Calculated properties

## ScAl7N8 (scandium aluminum nitride) (Cm), B_{Al}, ordered compound, not a random alloy, Wyckoff site 4b, 4 × N at d_avg = 1.89 Å
r2SCAN results
number of unpaired electrons (q = 0): 0.0
number of unpaired electrons (q = -1): 1
μ_B in the PAW sphere at defect charge state q = -1: 0.24 μ_B

## zinc-blende InP (F-43m), Ti on In's site
r2SCAN+rVV10 results
number of unpaired electrons (q = +1): 0.0
number of unpaired electrons (q = 0): 1
μ_Ti in the PAW sphere at defect charge state q = 0: 0.82 μ_B

## ZnTe (zinc telluride), Si_{Zn}
r2SCAN+rVV10 results
number of unpaired electrons (q = +2): 0.0
number of unpaired electrons (q = +1): 1
number of unpaired electrons (q = 0): 0.0
number of unpaired electrons (q = -2): 0.0
μ_Si in the PAW sphere at defect charge state q = +1: 0.17 μ_B

## α-TeO2, Sn_{Te}
r2SCAN results
number of unpaired electrons (q = 0): 0.0
number of unpaired electrons (q = -1): 1
number of unpaired electrons (q = -2): 0.0
μ_Sn in the PAW sphere at defect charge state q = -1: 0.40 μ_B

## HfO2 (Pca21), Cd on Hf's site
r2SCAN results
number of unpaired electrons (q = 0): 0.0
number of unpaired electrons (q = -1): 1
number of unpaired electrons (q = -2): 0.0

## tetragonal ZrO2, Fe_{i}
r2SCAN results
remark: a lower state may be missing
number of unpaired electrons (q = +6): 2
number of unpaired electrons (q = +4): 2
number of unpaired electrons (q = +3): 1
number of unpaired electrons (q = +1): 3
number of unpaired electrons (q = 0): 2
μ_Fe in the PAW sphere at defect charge state q = +6: 1.78 μ_B

## YAl3N4 (Cm), Mn on Y's site, an ordered alloy
r2SCAN results
number of unpaired electrons (q = +2): 2
number of unpaired electrons (q = +1): 3
number of unpaired electrons (q = 0): 4
number of unpaired electrons (q = -1): 5
μ_Mn in the PAW sphere at defect charge state q = +2: 1.97 μ_B
μ_Mn in the PAW sphere at defect charge state q = +1: 2.82 μ_B

## GaN (gallium nitride), C_{i}
r2SCAN results
remark: the spin is unsure; a lower state may be missing
number of unpaired electrons (q = +4): 0.0
number of unpaired electrons (q = +2): 0.0
number of unpaired electrons (q = +1): 1
number of unpaired electrons (q = -1): 1
μ_C in the PAW sphere at defect charge state q = +1: 0.11 μ_B
μ_C in the PAW sphere at defect charge state q = -1: 0.33 μ_B

## rhombohedral Sb2Te3 (R-3m), Ga on Sb's site
r2SCAN+rVV10 results
number of unpaired electrons (q = 0): 0.0
number of unpaired electrons (q = -1): 1
number of unpaired electrons (q = -2): 0.0
μ_Ga in the PAW sphere at defect charge state q = -1: 0.14 μ_B

## cubic BAs, H_{i}
r2SCAN results
number of unpaired electrons (q = +1): 0.0
number of unpaired electrons (q = 0): 1
number of unpaired electrons (q = -1): 0.0
μ_H in the PAW sphere at defect charge state q = 0: 0.01 μ_B

## rhombohedral NbLiO3 (R3c), Ru_{Li}
r2SCAN results
remark: the spin is unsure
number of unpaired electrons (q = +7): 0.0
number of unpaired electrons (q = +6): 1
number of unpaired electrons (q = +5): 2
number of unpaired electrons (q = +4): 3
number of unpaired electrons (q = +3): 2
number of unpaired electrons (q = +2): 1

## HfZrO4 (hafnium zirconium oxide) (Cmmm), N_{i}
r2SCAN results
remark: the spin is unsure; a lower state may be missing
number of unpaired electrons (q = +3): 0.0
number of unpaired electrons (q = +2): 1
number of unpaired electrons (q = +1): 2
number of unpaired electrons (q = 0): 1
number of unpaired electrons (q = -1): 0.0
number of unpaired electrons (q = -3): 0.0

## zinc-blende GeSi, Zn_{i}
r2SCAN results
remark: a lower state may be missing
number of unpaired electrons (q = +2): 0.0
number of unpaired electrons (q = +1): 1
number of unpaired electrons (q = 0): 0.0

## CuAu-ordered AlGaAs2 (P-4m2), Mn_{Ga}, chemically ordered alloy
r2SCAN results
number of unpaired electrons (q = 0): 4
number of unpaired electrons (q = -1): 5
μ_Mn in the PAW sphere at defect charge state q = 0: 4.05 μ_B
μ_Mn in the PAW sphere at defect charge state q = -1: 4.24 μ_B

## wurtzite CdS (P63mc), Cr_{i}
r2SCAN+rVV10 results
remark: a lower state may be missing
number of unpaired electrons (q = +3): 3
number of unpaired electrons (q = +2): 4
number of unpaired electrons (q = +1): 5
μ_Cr in the PAW sphere at defect charge state q = +3: 2.89 μ_B
μ_Cr in the PAW sphere at defect charge state q = +2: 3.44 μ_B
μ_Cr in the PAW sphere at defect charge state q = +1: 3.78 μ_B

## tetragonal MgF2, Si_{i}
r2SCAN results
remark: the spin is unsure; a lower state may be missing
number of unpaired electrons (q = +4): 0.0
number of unpaired electrons (q = +1): 1
number of unpaired electrons (q = 0): 0.0
number of unpaired electrons (q = -1): 1
number of unpaired electrons (q = -2): 0.0
number of unpaired electrons (q = -3): 1

## rhombohedral YOF (R-3m), N_{F}
r2SCAN results
remark: the spin is unsure
number of unpaired electrons (q = +4): 0.0
number of unpaired electrons (q = +3): 1
number of unpaired electrons (q = +2): 2
number of unpaired electrons (q = +1): 1
number of unpaired electrons (q = -1): 1
number of unpaired electrons (q = -2): 0.0

## alpha-Ga2O3 (R-3c), W on Ga's site
r2SCAN results
remark: the spin is unsure
number of unpaired electrons (q = +3): 0.0
number of unpaired electrons (q = +2): 1
number of unpaired electrons (q = +1): 2
number of unpaired electrons (q = 0): 3
μ_W in the PAW sphere at defect charge state q = +2: 0.84 μ_B
μ_W in the PAW sphere at defect charge state q = +1: 1.68 μ_B

## alpha-AlF3 (R-3c), Ta_{i}
r2SCAN results
remark: a lower state may be missing; the spin is unsure
number of unpaired electrons (q = -2): 1
μ_Ta in the PAW sphere at defect charge state q = +4: 0.80 μ_B
μ_Ta in the PAW sphere at defect charge state q = +2: 0.77 μ_B
μ_Ta in the PAW sphere at defect charge state q = +1: 1.46 μ_B
μ_Ta in the PAW sphere at defect charge state q = 0: 0.69 μ_B
μ_Ta in the PAW sphere at defect charge state q = -2: 0.61 μ_B

## fluorite CaF2, Sn_{Ca}
r2SCAN results
number of unpaired electrons (q = +2): 0.0
number of unpaired electrons (q = 0): 0.0
number of unpaired electrons (q = -2): 0.0
number of unpaired electrons (q = -3): 1
number of unpaired electrons (q = -4): 0.0
μ_Sn in the PAW sphere at defect charge state q = -3: 0.34 μ_B

## zinc-blende GaAs (F-43m), Rh on Ga's site
r2SCAN results
remark: the spin is unsure
number of unpaired electrons (q = +1): 1
number of unpaired electrons (q = 0): 0.0
number of unpaired electrons (q = -1): 1
μ_Rh in the PAW sphere at defect charge state q = +1: 0.44 μ_B
μ_Rh in the PAW sphere at defect charge state q = -1: 0.49 μ_B

## cubic Y2O3 (Ia-3), vanadium atom occupying an Y lattice site, 24d site, 6-fold O coordination, mean distance 2.28 Å
r2SCAN results
number of unpaired electrons (q = +2): 0.0
number of unpaired electrons (q = +1): 1
number of unpaired electrons (q = 0): 2
number of unpaired electrons (q = -1): 3
μ_V in the PAW sphere at defect charge state q = +1: 0.99 μ_B
μ_V in the PAW sphere at defect charge state q = 0: 1.85 μ_B

## MgO (magnesium oxide), B_{i}
r2SCAN results
remark: the spin is unsure; a lower state may be missing
number of unpaired electrons (q = +3): 0.0
number of unpaired electrons (q = 0): 1
number of unpaired electrons (q = -1): 2
μ_B in the PAW sphere at defect charge state q = 0: 0.30 μ_B
μ_B in the PAW sphere at defect charge state q = -1: 0.56 μ_B

## α-Si3N4, K_{Si}, substitutional on Wyckoff letter c (multiplicity 6), nitrogen coordination number 4, mean neighbour distance 1.74 Å
r2SCAN results
remark: the spin is unsure
number of unpaired electrons (q = 0): 1
number of unpaired electrons (q = -1): 0.0
number of unpaired electrons (q = -2): 1
number of unpaired electrons (q = -3): 0.0
μ_K in the PAW sphere at defect charge state q = 0: 0.00 μ_B
μ_K in the PAW sphere at defect charge state q = -2: 0.00 μ_B

## h-BN, Mg_{B}
r2SCAN+rVV10 results
remark: the spin is unsure
number of unpaired electrons (q = +1): 2
number of unpaired electrons (q = 0): 1
number of unpaired electrons (q = -1): 0.0
μ_Mg in the PAW sphere at defect charge state q = +1: 0.00 μ_B
μ_Mg in the PAW sphere at defect charge state q = 0: 0.00 μ_B

## monoclinic As2Se3 (P21/c), B_{i}
r2SCAN+rVV10 results
remark: the spin is unsure; a lower state may be missing
number of unpaired electrons (q = +3): 0.0
number of unpaired electrons (q = +1): 0.0
number of unpaired electrons (q = 0): 1
number of unpaired electrons (q = -1): 0.0
μ_B in the PAW sphere at defect charge state q = 0: -0.01 μ_B

## Ge4Se3S (P-1), As_{Se}, chemically ordered alloy, 2i site, 3 Ge neighbors, mean bond length 2.57 Å
r2SCAN+rVV10 results
number of unpaired electrons (q = 0): 1
number of unpaired electrons (q = -1): 0.0
μ_As in the PAW sphere at defect charge state q = 0: 0.09 μ_B

## InAl7N8 (indium aluminum nitride) (Cm), Zn_{In}, chemically ordered alloy
r2SCAN results
number of unpaired electrons (q = 0): 1
number of unpaired electrons (q = -1): 0.0

## hexagonal La2O3, Se_{O}, substitutional site 1a, first coordination shell 6 × La and 6 × O, average site-to-neighbour distance 2.94 Å
r2SCAN results
number of unpaired electrons (q = 0): 0.0
number of unpaired electrons (q = -1): 1
μ_Se in the PAW sphere at defect charge state q = -1: 0.00 μ_B

## AlN (aluminum nitride), Nb_{Al}
r2SCAN results
remark: the spin is unsure
number of unpaired electrons (q = +2): 0.0
number of unpaired electrons (q = +1): 1
number of unpaired electrons (q = 0): 2
number of unpaired electrons (q = -1): 3
μ_Nb in the PAW sphere at defect charge state q = +1: 0.71 μ_B
μ_Nb in the PAW sphere at defect charge state q = 0: 1.35 μ_B

## α-quartz GeO2 (P3121), Sn on Ge's site
r2SCAN results
number of unpaired electrons (q = +1): 1
number of unpaired electrons (q = 0): 0.0

## orthorhombic GeSe, Ta_{Ge}
r2SCAN+rVV10 results
remark: the spin is unsure
number of unpaired electrons (q = +3): 0.0
number of unpaired electrons (q = +1): 2
number of unpaired electrons (q = 0): 3
number of unpaired electrons (q = -1): 2
number of unpaired electrons (q = -2): 1
μ_Ta in the PAW sphere at defect charge state q = +1: 1.12 μ_B